First-principles data

HSE gives ordered Hf₀.₅Ti₀.₅GeO₄ (space group Pmmm, no. 47) a calculated bandgap energy of 2.93 eV.